r2SCAN+rVV10 with HSE06 band edges gives the cubic CaSe(100)/tetragonal Cu2ZnSiTe4(001) heterojunction a valence band offset of CaSe with respect to Cu2ZnSiTe4 of -1.09 eV and a conduction band offset of CaSe with respect to Cu2ZnSiTe4 of 0.88 eV.
r2SCAN+rVV10 gives monolayer MoSSe (S side down) on TaC(100) a rigid work of separation of 0.731 J/m2, an interlayer distance of 2.941 Å, a work function Φ of the contact of 3.639 eV and a vacuum level shift on adding the 2D layer of 0.237 eV.
r2SCAN+rVV10 gives cubic NiAl(110) covered by rock-salt MgO(100) (remark: this method missed its lab check) a static εzz of the film (z along the normal) of 9.88.
r2SCAN with HSE06 band edges gives Au3In on SiGe(110) (remark: this method failed its lab check) an electron barrier height of 0.85 eV and a hole barrier height of 0.19 eV.
r2SCAN+rVV10 predicts that Fm-3m Al(100) on Ima2 Sr2In2O5(100) has a minimum atom–atom distance between film and substrate of 1.70 Å and an interface dipole potential of 0.64 eV.
r2SCAN+rVV10 with HSE06 band edges gives a bcc Cs(100)/cubic BaZrO3(100) Schottky contact (remark: this method failed a lab check: a barrier's change between two metals on one substrate) an electron barrier height of 0.10 eV and a hole barrier height of 4.57 eV.
r2SCAN+rVV10 gives L12 ScRh3(110) covered by orthorhombic PtGe(001) an ideal work of separation of 3.52 J/m2, a minimum atom–atom distance between film and substrate of 2.46 Å and a contact potential difference V_CPD of 0.40 eV.
DFT-r2SCAN predicts that the crystalline AlNb/a-ZrO2 interface (remark: a learned potential made the glass; this method failed its lab check) has an effective work function of 3.784 eV.
DFT-r2SCAN gives PtSi on Si(111), with segregated Pd an interface energy E_int of 0.49 J/m2.
r2SCAN+rVV10 predicts that an Ir(111) coating on La2O3(0001) (remark: this method failed a lab check: a work of adhesion's change between two substrates) has an ideal work of separation of 1.24 J/m2, a work of adhesion (limited to the metal's work of cohesion) of 1.24 J/m2 and a θc of 125 degrees.
r2SCAN+rVV10 with HSE06 band edges gives a 1T-PdTe2(0001)/orthorhombic RuAs2(010) Schottky contact (remark: this method failed a lab check: a barrier's change between two metals on one substrate) an electron barrier height of 0.04 eV and a hole barrier height of 0.95 eV.
r2SCAN+rVV10 with HSE06 band edges gives the tetragonal Ba4Sb2O(001)/rhombohedral KErS2(10-14) heterojunction (remark: 4f levels left out) a valence band offset of Ba4Sb2O with respect to KErS2 of 1.71 eV and a conduction band offset of Ba4Sb2O with respect to KErS2 of -0.53 eV.